Simulation summary

r2SCAN gives GdOF (space group R-3m) a mean Bader basin volume (Gd) of 14.2 Å³, a mean Bader basin volume (O) of 14.3 Å³ and a mean Bader basin volume (F) of 12.9 Å³. r²SCAN+rVV10 gives C<sub>6</sub>H<sub>8</sub>BrN<sub>3</sub>O<sub>2</sub> (space group P2<sub>1</sub>/c, monoclinic) a mean Bader basin volume (C) of 8.3 Å³, a mean Bader basin volume (H) of 5.7 Å³, a mean Bader basin volume (O) of 16.0 Å³, a mean Bader basin volume (N) of 11.5 Å³ and a mean Bader basin volume (Br) of 34.0 Å³. r2SCAN predicts that Sr2Pt4ZnGa3 (space group P-4m2) has a mean Bader basin volume (Sr) of 17.8 Å³, a mean Bader basin volume (Pt) of 25.7 Å³, a mean Bader basin volume (Zn) of 14.3 Å³ and a mean Bader basin volume (Ga) of 14.7 Å³. r2SCAN gives intermetallic CaRhAg (space group Imma, orthorhombic) a mean Bader basin volume (Ca) of 13.8 Å³, a mean Bader basin volume (Rh) of 23.1 Å³ and a mean Bader basin volume (Ag) of 21.1 Å³. r2SCAN gives intermetallic NbVRhPt (space group Pmmm, orthorhombic) a mean Bader basin volume (Nb) of 13.1 Å³, a mean Bader basin volume (V) of 10.2 Å³, a mean Bader basin volume (Rh) of 16.9 Å³ and a mean Bader basin volume (Pt) of 19.6 Å³. r²SCAN+U gives Sr<sub>3</sub>FeTc<sub>2</sub>O<sub>9</sub> (strontium iron technetium oxide) (space group P-3m1, trigonal) a mean Bader basin volume (Sr) of 15.8 Å³, a mean Bader basin volume (Fe) of 7.2 Å³, a mean Bader basin volume (Tc) of 9.6 Å³ and a mean Bader basin volume (O) of 12.2 Å³. r2SCAN predicts that Ca4MgIn5 (space group P4/mmm) has a mean Bader basin volume (Ca) of 15.5 Å³, a mean Bader basin volume (Mg) of 8.2 Å³ and a mean Bader basin volume (In) of 40.1 Å³. r2SCAN gives Sr<sub>2</sub>BiV<sub>3</sub>O<sub>11</sub> (strontium bismuth vanadium oxide) (space group P-1, triclinic) a mean Bader basin volume (Sr) of 16.9 Å³, a mean Bader basin volume (Bi) of 17.0 Å³, a mean Bader basin volume (V) of 7.5 Å³ and a mean Bader basin volume (O) of 15.7 Å³. r2SCAN predicts that β-elemental tin (space group I4<sub>1</sub>/amd, tetragonal) has a mean Bader basin volume (Sn) of 27.6 Å³. r2SCAN predicts that intermetallic MgCu<sub>9</sub>In<sub>2</sub> (space group R-3m, rhombohedral) has a mean Bader basin volume (Mg) of 6.6 Å³, a mean Bader basin volume (Cu) of 14.0 Å³ and a mean Bader basin volume (In) of 18.4 Å³. r2SCAN gives MoAlP (molybdenum aluminum phosphide) (space group I4mm, tetragonal) a mean Bader basin volume (Mo) of 18.0 Å³, a mean Bader basin volume (Al) of 6.6 Å³ and a mean Bader basin volume (P) of 17.0 Å³. r²SCAN+rVV10 predicts that RbTl<sub>2</sub>ZrI<sub>8</sub> (rubidium thallium zirconium iodide) (space group P-1, triclinic) has a mean Bader basin volume (Rb) of 32.1 Å³, a mean Bader basin volume (Tl) of 31.3 Å³, a mean Bader basin volume (Zr) of 14.2 Å³ and a mean Bader basin volume (I) of 46.3 Å³. r2SCAN gives LiCu<sub>3</sub>Br<sub>4</sub> (lithium copper bromide) (space group I-42m, tetragonal) a mean Bader basin volume (Li) of 3.8 Å³, a mean Bader basin volume (Cu) of 15.9 Å³ and a mean Bader basin volume (Br) of 33.4 Å³. r2SCAN predicts that Y<sub>2</sub>Ni<sub>4</sub>AuGe<sub>3</sub> (yttrium nickel gold germanide) (space group P-4m2, tetragonal) has a mean Bader basin volume (Y) of 15.0 Å³, a mean Bader basin volume (Ni) of 14.5 Å³, a mean Bader basin volume (Au) of 21.1 Å³ and a mean Bader basin volume (Ge) of 17.8 Å³. r2SCAN predicts that Ho<sub>3</sub>ReO<sub>7</sub> (holmium rhenium oxide) (space group C222<sub>1</sub>, orthorhombic) has a mean Bader basin volume (Ho) of 13.0 Å³, a mean Bader basin volume (Re) of 10.7 Å³ and a mean Bader basin volume (O) of 13.2 Å³. r2SCAN predicts that Ca<sub>3</sub>Zn(SeO<sub>3</sub>)<sub>4</sub> (space group I4<sub>1</sub>/a, tetragonal) has a mean Bader basin volume (Ca) of 12.1 Å³, a mean Bader basin volume (Zn) of 11.5 Å³, a mean Bader basin volume (Se) of 18.1 Å³ and a mean Bader basin volume (O) of 16.5 Å³. r2SCAN gives intermetallic CsPdHg<sub>3</sub> (space group Pm-3m, cubic) a mean Bader basin volume (Cs) of 36.3 Å³, a mean Bader basin volume (Pd) of 20.0 Å³ and a mean Bader basin volume (Hg) of 33.3 Å³. r²SCAN+U gives MgCr<sub>2</sub>O<sub>2</sub>(PO<sub>4</sub>)<sub>2</sub> (space group Fddd, orthorhombic) a mean Bader basin volume (Mg) of 5.8 Å³, a mean Bader basin volume (Cr) of 7.0 Å³, a mean Bader basin volume (P) of 2.7 Å³ and a mean Bader basin volume (O) of 12.9 Å³. r2SCAN gives intermetallic CoPdAl<sub>2</sub> (space group P4/mmm, tetragonal) a mean Bader basin volume (Co) of 18.6 Å³, a mean Bader basin volume (Pd) of 20.9 Å³ and a mean Bader basin volume (Al) of 5.9 Å³. r2SCAN gives Ce<sub>3</sub>AuS<sub>6</sub> (cerium gold sulfide) (space group Cmc2<sub>1</sub>, orthorhombic) a mean Bader basin volume (Ce) of 19.0 Å³, a mean Bader basin volume (Au) of 25.0 Å³ and a mean Bader basin volume (S) of 26.2 Å³. r2SCAN predicts that CdAl2SiO6 (space group C2/c) has a mean Bader basin volume (Cd) of 15.3 Å³, a mean Bader basin volume (Al) of 3.3 Å³, a mean Bader basin volume (Si) of 2.9 Å³ and a mean Bader basin volume (O) of 15.2 Å³. r2SCAN predicts that intermetallic MnPd<sub>3</sub>Au<sub>12</sub> (space group P4/mmm, tetragonal) has a mean Bader basin volume (Mn) of 11.0 Å³, a mean Bader basin volume (Pd) of 15.4 Å³ and a mean Bader basin volume (Au) of 17.7 Å³. r²SCAN+rVV10 predicts that C<sub>12</sub>H<sub>18</sub>F<sub>4</sub>O<sub>6</sub> (space group P2<sub>1</sub>2<sub>1</sub>2, orthorhombic) has a mean Bader basin volume (C) of 6.7 Å³, a mean Bader basin volume (H) of 5.9 Å³, a mean Bader basin volume (O) of 15.4 Å³ and a mean Bader basin volume (F) of 15.8 Å³. r²SCAN+rVV10 gives NbAsSe<sub>5</sub> (space group P2<sub>1</sub>/m, monoclinic) a mean Bader basin volume (Nb) of 13.1 Å³, a mean Bader basin volume (As) of 16.2 Å³ and a mean Bader basin volume (Se) of 26.2 Å³.